Calculated properties

Formula, Symmetry, Case, Method, Remark, Result
Al4P3N, P-43m, "Se substituting for P, 1 in 12", DFT (PBEsol), -, calculated largest eigenvalue gap in the neighborhood of the Fermi level 0.424 eV; calculated energy gap between occupied and unoccupied states 0.000 eV
Hf2GeSiO8, "I-4m2, #119", -, DFT (PBEsol), -, volume per atom 11.2 Å^3/atom
Cu2AlGaS4, "P-3m1, #164", "neutral V_Ga, vs. pure elements, 32 atoms/cell", PBE+D3(BJ), doubtful: it includes the strain energy of another functional's geometry, formation energy E_f 4.07 eV
HfMoP(10-10) surface, "P-62m, #189", 5.9 Å thick film, PET-MAD-S 1.6 (machine-learned potential), -, E_surf 2.37 J/m^2
FeNi3S4, -, two-dimensional structure, DFT (PBE), -, workfunction 4.92 eV
ZnIn2S4, -, "neutral V_In (4-fold site) in a sheet, vs. pure elements, 28 atoms/cell", PET-OMat-S (machine-learned potential), -, formation energy E_f 3.22 eV
HfSSe, P3m1, "sheet, 5 layers", PBE+D3(BJ), -, cleavage energy 0.45 J/m^2
ordered W0.75Mo0.25Si2, "Pmmm, #47", "Ge_Si (next to 1 Mo, 5 Si and 4 W), 1 out of 16", DFT-LDA, -, density of states within about 0.4 eV of the Fermi energy 0.148 states/eV per atom
Hf4CN3, "Pm-3m, #221", -, DFT (r2SCAN), -, density of states within about 0.4 eV of the Fermi energy 0.250 states/eV per atom
ordered Zr0.5Ti0.5Si, "Pm, #6", -, MACE-MPA-0 (machine-learned potential), -, enthalpy of formation -0.83 eV/atom
TiZnGa2, P4/mmm, "neutral Ti vacancy, 32-atom cell, from the pure elements", PET-OMAD-S (machine-learned potential), -, formation energy E_f 1.73 eV
thortveitite (Sc2Si2O7), C2/m, -, HSE03, -, calculated band gap E_g 6.15 eV